First-principles data

| compound | functional | remark | formation energy with CH4(g), NH3(g), SiH4(g) and H2(g) as reference species [eV] |
|---|---|---|---|
| SiHN(CH3)2 adsorbed on Sc/Si-terminated ScSi(010) (axes c < a < b) | RPBE//rev-vdW-DF2 | the same calculation in rev-vdW-DF2 missed its lab check; the program warned about an electronic state | 1.67 |